InAl3As4 [P-43m], interstitial P, an ordered alloy by DD-RSH-CAM -> minimum P–Al interatomic distance in charge state +1 2.25 angstrom, minimum P–Al interatomic distance in charge state -1 2.27 angstrom